First-principles data

Nb3In (space group P4/mmm), mercury-for-indium substitution (Hg_In), 1 in 8 | r2SCAN | average DOS within approximately ±0.4 eV of the Fermi level 0.620 states/eV per atom
Fe6BGe2 (space group P-62m), neutral missing germanium atom (V_Ge), 27-atom cell | HSE06 | average DOS within approximately ±0.4 eV of the Fermi level 0.315 states/eV per atom | spin polarisation of the electronic states near the Fermi level -51.83 % | total spin moment per cell 46.03 μB | maximum local spin moment 2.956 μB
luzonite Cu3AsS4, tin-for-sulfur substitution (Sn_S), 1 in 16 | PBEsol | average DOS within approximately ±0.4 eV of the Fermi level 0.314 states/eV per atom
CoGa5 (space group I4/mcm) | mBEEF | average DOS within approximately ±0.4 eV of the Fermi level 0.336 states/eV per atom
Ge4Si11C (space group Cm), neutral missing silicon atom (V_Si) (site 7 of 11), 32-atom cell | HISS | average DOS within approximately ±0.4 eV of the Fermi level 0.092 states/eV per atom
Mg2ScZn (space group P4mm), neutral Zn-on-Mg antisite (12-fold site), 32-atom cell | MS-PBEl | average DOS within approximately ±0.4 eV of the Fermi level 0.648 states/eV per atom
Y3SnC (space group R-3m), sulfur-for-carbon substitution (S_C), 1 in 7 | PBEsol | average DOS within approximately ±0.4 eV of the Fermi level 0.470 states/eV per atom
FePtCu2 (space group I-4m2), neutral Fe-on-Cu antisite (site 1 of 2), 32-atom cell | r2SCAN+rVV10 | average DOS within approximately ±0.4 eV of the Fermi level 0.564 states/eV per atom | spin polarisation of the electronic states near the Fermi level -55.85 % | total spin moment per cell 32.05 μB | maximum local spin moment 3.348 μB
UOS (space group P4/nmm), bromine-for-sulfur substitution (Br_S), 1 in 8 | HSE06 (remark: doubtful) | average DOS within approximately ±0.4 eV of the Fermi level 0.087 states/eV per atom | spin polarisation of the electronic states near the Fermi level 72.90 %
HfSeTe (space group P1) | HSE06+D3(BJ) | average DOS within approximately ±0.4 eV of the Fermi level 0.073 states/eV per atom
Hf2ZrTaS8 (space group Cm) | OFR2 | average DOS within approximately ±0.4 eV of the Fermi level 0.290 states/eV per atom
TaGe2 (space group P3212), neutral missing germanium atom (V_Ge), 27-atom cell | PBEsol | average DOS within approximately ±0.4 eV of the Fermi level 0.333 states/eV per atom
Sc3Ni7P4 (space group C2/m), copper-for-nickel substitution (Cu_Ni) (site 2 of 4), 1 in 14 | LDA | average DOS within approximately ±0.4 eV of the Fermi level 0.579 states/eV per atom
ordered Hf0.5Zr0.5Sb0.5As0.5 (space group P63mc), niobium-for-zirconium substitution (Nb_Zr), 1 in 8 | LDA | average DOS within approximately ±0.4 eV of the Fermi level 0.316 states/eV per atom
ordered SnS1.25Se0.25Te0.5 (space group Pm), bromine-for-sulfur substitution (Br_S) (site 5 of 5), 1 in 10 | HSEsol | average DOS within approximately ±0.4 eV of the Fermi level 0.190 states/eV per atom
Mg12In3Bi (space group P4/mmm) | PBEsol (remark: doubtful) | average DOS within approximately ±0.4 eV of the Fermi level 0.383 states/eV per atom
Ca2Pd3Ga (space group R-3m), tantalum-for-calcium substitution (Ta_Ca), 12.5% Ta | PBEsol | average DOS within approximately ±0.4 eV of the Fermi level 0.509 states/eV per atom
Ta2Mo2C3 (space group P-1), neutral missing molybdenum atom (V_Mo), 28-atom cell | PBEsol | average DOS within approximately ±0.4 eV of the Fermi level 0.392 states/eV per atom
NbSe2 (space group P63/mmc) | r2SCAN+rVV10 | average DOS within approximately ±0.4 eV of the Fermi level 0.602 states/eV per atom
Sc4IrNi2Zn (space group R-3m) | AM05 | average DOS within approximately ±0.4 eV of the Fermi level 0.671 states/eV per atom
Ca3Mg7In4 (space group P-1) | PBEsol | average DOS within approximately ±0.4 eV of the Fermi level 0.477 states/eV per atom
NbW2Mo5 (space group I4/mmm) | r2SCAN | average DOS within approximately ±0.4 eV of the Fermi level 0.460 states/eV per atom
Ba3RuCu2O9 (space group P-3m1), neutral O vacancy (next to 2 Cu), 30-atom cell | r2SCAN+D3(BJ)-ATM | average DOS within approximately ±0.4 eV of the Fermi level 0.414 states/eV per atom | spin polarisation of the electronic states near the Fermi level 53.59 % | total spin moment per cell 3.827 μB | maximum local spin moment 1.122 μB
Nb2Cr3Si (space group P63/mmc), neutral chromium-on-niobium antisite (Cr_Nb), 36-atom cell | SCAN+rVV10 | average DOS within approximately ±0.4 eV of the Fermi level 0.576 states/eV per atom